* SrZnO2 (R-3m), -1% biaxial strain in the (10-10) plane: HSE strain perpendicular to the (10-10) plane 0.979 %
* ordered Hf0.75Ti0.25Fe2 (#160), biaxial ε∥ = +0.75%, (10-10) plane: GGA-PBEsol (remark: doubtful) strain perpendicular to the (10-10) plane -0.602 %
* Mg2Cu3SbO6 (#167), biaxial ε∥ = -0.8%, (10-10) plane: r²SCAN strain perpendicular to the (10-10) plane 0.603 %
* Ti2InN (#194), biaxial ε∥ = +1.6%, (10-10) plane: r²SCAN strain perpendicular to the (10-10) plane -0.937 %
* HfTaC2 (#166), biaxial ε∥ = -2%, (10-10) plane: r²SCAN strain perpendicular to the (10-10) plane 1.128 %
* Cr2Hf2C3 (R3m), +1% biaxial strain in the (10-10) plane: r²SCAN strain perpendicular to the (10-10) plane -0.807 %
* Y5P4Sb (R-3m), -1.5% biaxial strain in the (10-10) plane: r²SCAN strain perpendicular to the (10-10) plane 1.030 %
* In3Ga4Sb3As4 (R3m), -2% biaxial strain in the (10-10) plane: r²SCAN strain perpendicular to the (10-10) plane 1.489 %